Simulation summary

Q: What does r2SCAN+rVV10 give for the initially bare (0001) surface of α-Al2O3 after O → 2 Br exchange at 5.1 O sites per nm² (lateral cell area of 1.37 nm²) (remark: a rebuilt layer, which a real surface needn't reach; from a provisional projection)?
A: The ICOHP before modification, averaged over the intact back bonds between O and lifted surface Al bound to 3 added Br is -6.94 eV and the avg. intact Al-O back-bond ICOHP (after modification, lifted surface Al bonded to 3 added Br) is -6.05 eV.

Task: estimate the r2SCAN+rVV10 result for initially clean amorphous InGaZnO4 after adsorption of 1.7 HF/nm² (lateral cell area of 1.16 nm²) (remark: a rebuilt layer, which a real surface needn't reach; from a provisional projection; one patch of a glass that a learned potential made).
Answer: average In-O back-bond ICOHP before surface modification (bonds that stay intact, surface In that receives 1 added F) -4.69 eV and average In-O back-bond ICOHP after surface modification (unbroken bonds, surface In with 1 added F) -4.30 eV

Q: What does r2SCAN+rVV10 give for initially clean rutile TiO2(110) with 1.7 adsorbed HCl molecules per nm² (lateral cell area of 1.15 nm²) (remark: from a provisional projection; sensitive to the slab's thickness)?
A: The average Ti-O back-bond ICOHP before surface modification (bonds that stay intact, surface Ti that receives 1 added Cl) is -4.71 eV and the average Ti-O back-bond ICOHP after surface modification (unbroken bonds, surface Ti with 1 added Cl) is -3.87 eV.

Task: estimate the r2SCAN+rVV10 result for a rearranged OH-bearing amorphous Ta2O5 surface at an adsorbed HF coverage of 6.3 nm⁻² (lateral cell area of 1.27 nm²) (remark: a rebuilt layer, which a real surface needn't reach; from a provisional projection; one patch of a glass that a learned potential made).
Answer: average Ta-O back-bond ICOHP before surface modification (bonds that stay intact, surface Ta that receives 1 added F) -6.74 eV and average Ta-O back-bond ICOHP after surface modification (unbroken bonds, surface Ta with 1 added F) -6.32 eV

Q: What does r2SCAN+rVV10 give for hydroxylated wurtzite ZnO(0001), with 5.6 bridging OH per nm², after replacing 1.8 OH per nm² by Cl (1.08 nm² cell) (remark: a rebuilt layer, which a real surface needn't reach; from a provisional projection; the polar slab has an unscreened field)?
A: The average Zn-O back-bond ICOHP before surface modification (bonds that stay intact, surface Zn that receives 1 added Cl) is -1.82 eV and the average Zn-O back-bond ICOHP after surface modification (unbroken bonds, surface Zn with 1 added Cl) is -1.94 eV.

Q: What does r2SCAN+rVV10 give for hydroxyl-covered β-Ga2O3(010) (5.8 bridging and 5.8 terminal OH/nm²) after OH-to-Cl ligand exchange at 2.9 sites/nm² (lateral cell area of 1.37 nm²) (remark: from a provisional projection)?
A: The average Ga-O back-bond ICOHP before surface modification (bonds that stay intact, surface Ga that receives 1 added Cl) is -4.82 eV and the average Ga-O back-bond ICOHP after surface modification (unbroken bonds, surface Ga with 1 added Cl) is -4.77 eV.

Q: What does r2SCAN+rVV10 give for initially clean bixbyite In2O3(111) after adsorption of 1.7 HF/nm² (lateral cell area of 1.78 nm²) (remark: from a provisional projection)?
A: The average In-O back-bond ICOHP before surface modification (bonds that stay intact, surface In that receives 1 added F) is -3.83 eV and the average In-O back-bond ICOHP after surface modification (unbroken bonds, surface In with 1 added F) is -3.46 eV.

Task: estimate the r2SCAN+rVV10 result for an initially bare amorphous HfO2 slab with 0.8 O/nm² removed and 2 Br added in place of each (lateral cell area of 1.20 nm²) (remark: from a provisional projection; one patch of a glass that a learned potential made).
Answer: average Hf-O back-bond ICOHP before surface modification (bonds that stay intact, surface Hf that receives 1 added Br) -4.65 eV and average Hf-O back-bond ICOHP after surface modification (unbroken bonds, surface Hf with 1 added Br) -4.79 eV

Q: What does r2SCAN+rVV10 give for a rearranged model of free-OH-bearing amorphous SiO2 with HF adsorbed at an areal density of 2.8 nm⁻² (lateral cell area of 1.45 nm²) (remark: a rebuilt layer, which a real surface needn't reach; from a provisional projection; one patch of a glass that a learned potential made)?
A: The ICOHP before modification, averaged over the intact back bonds between O and lifted surface Si bound to 1 added F is -8.88 eV and the avg. intact Si-O back-bond ICOHP (after modification, lifted surface Si bonded to 1 added F) is -9.00 eV.

Q: What does r2SCAN+rVV10 give for initially clean monoclinic ZrO2(-111) with 0.8 × 10¹⁴ O atoms per cm² replaced, each by 2 Cl atoms (lateral cell area of 1.33 nm²) (remark: from a provisional projection)?
A: The average Zr-O back-bond ICOHP before surface modification (bonds that stay intact, surface Zr that receives 1 added Cl) is -3.97 eV and the average Zr-O back-bond ICOHP after surface modification (unbroken bonds, surface Zr with 1 added Cl) is -4.05 eV.